We ran DFT-PBEsol on a single Co adatom on the Ru(0001) surface whose outermost layer is one-quarter In (remark: the same calculation in r2SCAN+rVV10 missed its lab check on metal adatoms; the added element's arrangement is assumed) and found that its adatom binding energy relative to the free atom (negative = bound) is -4.735 eV.